| Formula | Space group | Case | Theory | Remark | Result |
|---|---|---|---|---|---|
| cubic Y2O3 | Ia-3, cubic | calcium–silicon defect pair (Ca(Y)–Si(Y)), charge 0, on the Y site with 6 O at 2.25 to 2.33 Å, atom: Ca with 6 O at 2.26 to 2.78 Å, part of the defect | PBEsol ΔSCF on r2SCAN geometries | such values missed their lab check, which had only other elements | core-level Ca 2p binding-energy shift (relative to Ca on Y's site at charge -1) 0.49 eV |
| bare Ru(0001) surface | - | ordered monolayer of the carboxylic acid C19H38O2 (R-COOH → RCOO* + ½ H2, R = octadecyl), Γ = 4.54 molecules nm⁻², 2/cell | BEEF-vdW on rev-vdW-DF2 geometries | not checked against measurements | reaction energy per molecule (from the uncoated surface and the gas, negative if favourable) -2.13 eV; work function of the uncoated surface 5.23 eV |
| ordered Hf0.5Zr0.5O2 | Pc, monoclinic | strontium–vacancy defect pair (Sr(Hf)–v(O)), ordered alloy, ground-state structure in each charge state | DD-r2SCAN | not checked against measurements | transition level above valence band (-1/-2) 5.26 eV; pressure coefficient of the transition level's height above the valence band (-1/-2) 10 meV/GPa; pressure coefficient of the transition level's depth below the conduction band (-1/-2) 4 meV/GPa |
| rock-salt MgO:Sc,Li with 1 Sc_Mg and 1 Li_Mg in 16 formula units | - | most favorable arrangement found, cell and ions relaxed, space group I4/mmm, referred to pseudo-cubic axes a ≤ b ≤ c | DFT (PBEsol) | not checked against measurements | lattice constant a 4.220 Å; lattice constant b 4.220 Å; lattice constant c 4.230 Å; volume per formula unit 18.83 Å³ |
| gas-phase dissociative electron attachment e⁻ + SbCl2(OtBu) → SbCl2 + OtBu⁻ | - | - | ωB97M-V//ωB97X-D3(BJ) | not checked against measurements | thermochemical threshold energy at 0 K 1.32 eV |
| alpha-quartz GeO2 | - | magnesium substitutional on germanium, charge +2, spin 2, about C1 symmetry, nucleus: Ge with 4 O at 1.72 to 1.82 Å, 3.42 Å from the atom with the most spin | DD-PBE0 on HSE06 geometries | a lower, rearranged state exists; the ground state is unsure; the isotropic part lacks core polarization | isotropic ⁷³Ge hyperfine coupling a 4.28 MHz; axial ⁷³Ge hyperfine coupling b (A∥ = a + 2b) 0.09 MHz |
| amorphous In-Zn oxide (In:Zn = 5:1) | - | O atom (bonded to 2 In and 2 Zn at 1.97 to 2.21 Å), defect-free, quenched sample 5 | r2SCAN with semicore states | such values missed their lab check; a learned potential made the glass | quadrupole coupling C_Q of ¹⁷O 1.76 MHz |
| gas-phase oxidative addition Rh(EtCp) + CH3OH → RhH(CH3O)(EtCp) | - | - | ωB97M-V//ωB97X-D3(BJ) | this method missed its lab check on activation energies | activation enthalpy at 298 K (from separated reactants, triplet path) 46.3 kJ/mol |
| bare C54-TiSi2(001) | - | W atom (in Cl3W; bonded to 3 Cl, and to 2 Si and 2 Ti of the surface) of reacted WCl6 (split into Cl3W (on Si and Ti) and 3 × Cl (on Ti)), coverage 0.64 per nm² | r2SCAN on r2SCAN+rVV10 geometries | the thin slab distorts; the surface is metastable, as it has a lower form; other products may be lower | Bader charge of W (ground state) 0.79 e; Bader charge of W (with the core hole, counting its charge) 0.26 e; adsorbate's gain of Bader electrons with the core hole (which overstates the charge transfer) 1.41 |
| dissociation of adsorbed SiH2I2 into adsorbed SiH2I and I on the Cl-covered, Si-terminated NbSi2(10-12) surface (9.1 Cl nm⁻²) | - | slab area 1.53 × 10⁻¹⁴ cm² per cell | rev-vdW-DF2 | this method missed its lab check on clean surfaces' barriers; the layer has a lower arrangement that the search missed; the surface itself rearranges; counts from the reactant's rearranged layer; the top may be too high, as its layer is in a higher form than the reactant's; the search may have missed a lower arrangement of the layer; may include a further rebuilding of the surface | energy of the transition state relative to the gas-phase reactant 2.33 eV |
| anatase TiO2(001) with a terminal hydroxyl coverage of 4.7 OH/nm² | - | reaction OH* + NH3 → NH2* + H2O (surface group's replacement), slab model with a 1.28 nm² lateral cell | transition-state theory on ωB97M-V//r2SCAN+rVV10 | not checked against measurements; a barrierless path may exist; the barrier may be largely the molecule's release from another site; the products lie above the transition state | log10 of the rate constant of crossing the barrier in s⁻¹ (from the adsorbed state, 300 °C) 3.0; log10 of the rate constant of crossing the barrier in s⁻¹ (from the adsorbed state, 400 °C) 4.5 |
| gas-phase conversion of Ta(CH3O)5 to Ta(NH2NH)(CH3O)4 via protonolysis by N2H4 with release of CH3OH | - | - | r2SCAN-D4//ωB97X-D3(BJ) | the same calculation in ωB97M-V missed its lab check on activation energies; the saddle lies below the separated products | activation enthalpy at 298 K (from separated reactants, singlet path) -0.9 kJ/mol |
| amorphous GeS2 | - | reaction S-S + HCl → S-Cl + H-S of one molecule with one S-S bond, at one 2.05 Å bond picked for a low transition state, with the attacked S bonded to 1 S and 1 Ge, and the leaving S to 1 S and 1 Ge at an angle of 100° to the bond | transition-state theory on r2SCAN+rVV10 | not checked against measurements; a learned potential made the glass; the highest of 2 saddles; rough, as the saddle's unstable mode wasn't resolved; the attacked bond doesn't fully break; no tunnelling or back reaction | log10 of the prefactor in s⁻¹ (including the zero-point term, 900 °C) 11.6 |
| added Zn atom in a-Y2O3 | - | for q = 0, averaged over cells with only the lowest-energy site of each counted | HSE06 on r2SCAN geometries | not checked against measurements; a learned potential made the glass; the glass settled further in some cells | solution energy (against a free Zn atom) -0.50 eV |
| gas-phase dissociative ionization e⁻ + SnH(NMe2)2 → SnH(NMe2) + NMe2⁺ (rearranged) + 2 e⁻ | - | - | B2GP-PLYP-D3(BJ)//ωB97X-D3(BJ) | not checked against measurements | thermochemical threshold energy at 0 K 6.70 eV |
| amorphous phase of In-Ga-Zn-O with 3:2:1 cation stoichiometry | - | O atom (bonded to 1 In, 1 Ga and 1 Zn; 3.18 Å from the defect) at interstitial H (charge -1; as a hydroxyl; nearest metals Ga at 2.6 Å, In at 2.7 Å, In at 2.8 Å, In at 3.0 Å and In at 3.4 Å) | r2SCAN meta-GGA | such values missed their lab check; a learned potential made the glass; it may ionize in a larger cell; metals trap two of the electrons, and in HSE06 such forms are almost never as stable as charge +1 | quadrupole coupling C_Q of ¹⁷O 4.80 MHz; field-gradient asymmetry η 0.45 |